DFT results

| crystal | system | method | remark | shortest bond length Mo-Mo [Å] | longest bond length Mo-Mo [Å] | bond length Mo-Cl (to the adsorbate) [Å] |
|---|---|---|---|---|---|---|
| uncovered (110) face of molybdenum | surface Mo atom (bonded to 10 Mo, and to Cl of the adsorbate; 0.1 Å above the adsorbate-free surface's top heavy atom; one of 4 alike) beside intact adsorbed TaCl5, coverage 0.89 per nm² | r2SCAN+rVV10 | at best metastable, as a reacted form is lower | 2.64 | 3.19 | 2.75 |